Calculated properties

Within r²SCAN+U and PBEsol+U, Cu2NiF9 (C2) is found to have an electronic dielectric constant of 6.52, a vibrational part of the static dielectric constant of 3.91, a n of 2.55, a birefringence of 0.036, a below-gap reflectance of 0.191 and an electronic polarizability volume of 24.2 Å³ per formula unit.